Simulation summary

* a Si dangling bond (backed by two O and one Si) near the interface of SiO2 on Si(001) (model 2), 0.9 Å into the amorphous SiO2 from interface 1: r²SCAN (remark: one site in one model; shallow levels aren't counted; the defect moves or rebonds away from this site) charge state stable for all Fermi levels in the Si band gap 1 e
* O vacancy near the interface of HfO2/SiO2 on the (001) surface of Si, 1.6 Å into the amorphous SiO2 from interface 2, the first interface of SiO2 with HfO2, at a site bonded to 2 Si: HISS (remark: one site in one model; shallow levels aren't counted) charge state stable for all Fermi levels in the Si band gap 0.00 e